First-principles data

* hexagonal beta-CuSCN, Bi dopant on a S site: the study of a defect (r2SCAN, against HSE06's band edges) defect's formation energy in mid-gap, under the growth that favours it 2.52 eV
* LaTa7O19 (P-6c2), interstitial Al: the study of a defect (r2SCAN, against HSE06's band edges) defect's formation energy in mid-gap, under the growth that favours it -3.54 eV, interstitial's formation energy in mid-gap, from its element -5.38 eV
* AgCu3In4Te8 (P1), interstitial Br: the study of a defect (r2SCAN+rVV10, against HSE06's band edges) defect's formation energy in mid-gap, under the growth that favours it 2.40 eV, interstitial's formation energy in mid-gap, from its element 1.32 eV
* Bi₂Mg₄O₉ (No. 165), vacancy on the O sublattice: the study of a defect (r2SCAN, against HSE06's band edges) defect's formation energy in mid-gap, under the growth that favours it 1.41 eV
* CaLu₂O₄ (No. 62), interstitial Co atom: the study of a defect (r2SCAN, against HSE06's band edges) defect's formation energy in mid-gap, under the growth that favours it 3.81 eV, interstitial's formation energy in mid-gap, from its element 3.81 eV
* Al₂CO (No. 166), Fe dopant on an Al site: the study of a defect (r2SCAN, against HSE06's band edges) defect's formation energy in mid-gap, under the growth that favours it 2.15 eV
* Ruddlesden–Popper Sr₄Ti₃O₁₀, Al dopant on a Ti site: the study of a defect (r2SCAN, against HSE06's band edges, with one trapped carrier's self-interaction removed) defect's formation energy in mid-gap, under the growth that favours it -0.20 eV
* TiS₂ (No. 166), interstitial H atom: the study of a defect (r2SCAN+rVV10, against HSE06's band edges) defect's formation energy in mid-gap, under the growth that favours it 0.66 eV
* monoclinic ZrO₂ (No. 14), Cu dopant on a Zr site: the study of a defect (r2SCAN, against HSE06's band edges) defect's formation energy in mid-gap, under the growth that favours it 1.30 eV
* Ag₃AsS₄ (No. 31), Zr dopant on an As site: the study of a defect (r2SCAN, against HSE06's band edges) defect's formation energy in mid-gap, under the growth that favours it 1.37 eV
* Fe₃Al₂Si₃ (No. 2), interstitial Ni atom: the study of a defect (r2SCAN, against HSE06's band edges) defect's formation energy in mid-gap, under the growth that favours it 1.99 eV, interstitial's formation energy in mid-gap, from its element 0.78 eV
* AcH₂I (No. 164), P dopant on an I site: the study of a defect (r2SCAN+rVV10, against HSE06's band edges, with one trapped carrier's self-interaction removed) defect's formation energy in mid-gap, under the growth that favours it 3.77 eV
* Zr₂TiO₆ (No. 136), Sn dopant on a Zr site: the study of a defect (r2SCAN, against HSE06's band edges, with one trapped carrier's self-interaction removed) defect's formation energy in mid-gap, under the growth that favours it 0.01 eV
* Ag₂HgGeTeSe₃ (No. 8), interstitial Li atom: the study of a defect (r2SCAN+rVV10, against HSE06's band edges) defect's formation energy in mid-gap, under the growth that favours it 0.33 eV, interstitial's formation energy in mid-gap, from its element -1.72 eV
* ordered InAs₀.₇₅P₀.₂₅ (No. 25), C dopant on a P site: the study of a defect (r2SCAN+rVV10, against HSE06's band edges) defect's formation energy in mid-gap, under the growth that favours it 2.53 eV, defect's formation energy in mid-gap on its cheapest site, under the growth that favours it 2.53 eV
* HoSeBr (No. 59), interstitial Co atom: the study of a defect (r2SCAN+rVV10, against HSE06's band edges) defect's formation energy in mid-gap, under the growth that favours it 1.19 eV, interstitial's formation energy in mid-gap, from its element 1.19 eV
* 8H-SiC (No. 186), Fe dopant on a Si site: the study of a defect (r2SCAN, against HSE06's band edges) defect's formation energy in mid-gap, under the growth that favours it 3.25 eV
* Sn₃WO₆ (No. 15), interstitial C atom: the study of a defect (r2SCAN+rVV10, against HSE06's band edges) defect's formation energy in mid-gap, under the growth that favours it 3.62 eV, interstitial's formation energy in mid-gap, from its element 3.62 eV
* Ag₂MgGeO₄ (No. 82), interstitial Zn atom: the study of a defect (r2SCAN, against HSE06's band edges) defect's formation energy in mid-gap, under the growth that favours it 2.51 eV, interstitial's formation energy in mid-gap, from its element -0.62 eV
* AgCuHgSiSe4 (I-4), interstitial S: the study of a defect (r2SCAN, against HSE06's band edges) defect's formation energy in mid-gap, under the growth that favours it 1.90 eV
* ordered Hf₀.₇₅Zr₀.₂₅O₂ (No. 2), interstitial Cu atom: the study of a defect (r2SCAN, against HSE06's band edges) defect's formation energy in mid-gap, under the growth that favours it 2.45 eV, mid-gap cost of interstitial Cu from its element 2.45 eV
* Cu₂GeO₃ (No. 9), interstitial Ag atom: the study of a defect (r2SCAN, against HSE06's band edges) defect's formation energy in mid-gap, under the growth that favours it 1.67 eV, interstitial's formation energy in mid-gap, from its element 1.67 eV
* AgCuInGaTe₄ (No. 82), interstitial Fe atom: the study of a defect (r2SCAN+rVV10, against HSE06's band edges) defect's formation energy in mid-gap, under the growth that favours it 2.05 eV, interstitial's formation energy in mid-gap, from its element 2.05 eV
* thortveitite-type In₂Si₂O₇, interstitial N atom: the study of a defect (r2SCAN, against HSE06's band edges) defect's formation energy in mid-gap, under the growth that favours it 5.19 eV, interstitial's formation energy in mid-gap, from its element 4.16 eV
* Cu₂SiTe₂Se (No. 36), interstitial O atom: the study of a defect (r2SCAN, against HSE06's band edges) defect's formation energy in mid-gap, under the growth that favours it 1.99 eV, interstitial's formation energy in mid-gap, from its element -2.39 eV
* HfTaN₃ (No. 62), Sb dopant on a Hf site: the study of a defect (r2SCAN, against HSE06's band edges) defect's formation energy in mid-gap, under the growth that favours it 4.36 eV, defect's formation energy in mid-gap on its cheapest site, under the growth that favours it 4.36 eV
* MgHg2CdTe4 (I-42m), interstitial H: the study of a defect (r2SCAN+rVV10, against HSE06's band edges) defect's formation energy in mid-gap, under the growth that favours it 1.43 eV
* Sc₃RhO₆ (No. 148), Rh self-interstitial: the study of a defect (r2SCAN, against HSE06's band edges) defect's formation energy in mid-gap, under the growth that favours it 5.16 eV, interstitial's formation energy in mid-gap, from its element 5.16 eV, defect's formation energy in mid-gap on its cheapest site, under the growth that favours it 5.16 eV
* TbCuW₂O₈ (No. 2), interstitial H atom: the study of a defect (r2SCAN, against HSE06's band edges, with one trapped carrier's self-interaction removed) defect's formation energy in mid-gap, under the growth that favours it 0.93 eV
* realgar (As₄S₄) (No. 14), Mo dopant on an As site: the study of a defect (r2SCAN+rVV10, against HSE06's band edges) defect's formation energy in mid-gap, under the growth that favours it 3.75 eV
* orthorhombic perovskite YGaO₃, Ga self-interstitial: the study of a defect (r2SCAN, against HSE06's band edges) defect's formation energy in mid-gap, under the growth that favours it 3.63 eV, interstitial's formation energy in mid-gap, from its element 3.63 eV
* HgGaSbTe (No. 160), interstitial Ni atom: the study of a defect (r2SCAN+rVV10, against HSE06's band edges) defect's formation energy in mid-gap, under the growth that favours it 1.79 eV, interstitial's formation energy in mid-gap, from its element 1.17 eV